Computed values

Task: estimate the r2SCAN meta-GGA result for TiHfCN (space group P4/mmm).
Answer: density of states within about 0.2 eV of the Fermi level 0.288 states/eV per atom and mean Fermi velocity 6.855 10⁵ m/s